Calculated properties

When Cd8SeTe7 [P-42m] is calculated with DFT (r2SCAN), the formation energy is -0.59 eV per atom.

We ran DFT (LDA) on Mg2CdZnTe4 [R3m, No. 160] (remark: doubtful: it includes the strain energy of another functional's geometry) and found that its formation energy is -0.48 eV per atom.

We ran DFT (LDA) on Ba4N2FI [R-3m, No. 166] and found that its formation energy is -1.97 eV per atom.

When Pt2AgB [R3m] is calculated with hybrid DFT (HSE06) (remark: doubtful: it includes the strain energy of another functional's geometry), the formation energy is -0.20 eV per atom.

We ran rSCAN on GaTaO4 [Cmmm, No. 65] and found that its formation energy is -2.70 eV per atom.

We ran WC on ordered Hg0.5Zn0.5Se [Cm, No. 8] (remark: doubtful: it includes the strain energy of another functional's geometry) and found that its formation energy is -0.43 eV per atom.

When Ca4InGa5Si2 [Imm2, No. 44] is calculated with r2SCAN+D3(BJ)-ATM, the formation energy is -0.51 eV per atom.

When MnFeGa [I4mm] is calculated with RPA@PBEsol (remark: doubtful: it includes the strain energy of another functional's geometry), the formation energy is -0.06 eV per atom.

We ran PBEsol+D3 on Ca2CuGa [Fm-3m, No. 225] and found that its formation energy is -0.23 eV per atom.

We ran SevenNet-l3i5 (machine-learned potential) on YSc3In4 [I4/mmm] and found that its formation energy is -0.46 eV per atom.

We ran DFT (r2SCAN) on Sn2InN [R-3m, No. 166] and found that its formation energy is 0.34 eV per atom.

We ran BLYP on Sb2Se5 [Fdd2, No. 43] (remark: doubtful: it relaxed to a cell whose proportions differ from the given one's by over 8%) and found that its formation energy is -0.12 eV per atom.